Compound; Symmetry; Case; Functional; Wavenumber of the lowest-lying optical phonon at the Brillouin zone centre (negative if imaginary) [1/cm]
Ta3Pd; Pm-3n; -; MACE-MPA-0 (machine-learned potential); 79.25
MgSnTe2; R-3m; -; r2SCAN meta-GGA; 42.25
ordered Cd0.75Zn0.25Se; R3m; at 4 GPa; HSE06 hybrid DFT; 24.66
Sn3SiGe4; Cm; at 2 GPa; PET-OMAD-S (machine-learned potential); 20.90
CsAgF5; C2/m; -; HSE06 hybrid DFT; 31.31
CrB-type YCo; Cmcm; -; SevenNet-l3i5 (machine-learned potential); 85.71
FeNi5; P-6m2; -; r2SCAN meta-GGA; 68.59
Ga2AlB3N2P4; Cm; (001) biaxial strain, ε = -0.75%; PET-OMAD-S (machine-learned potential); 89.38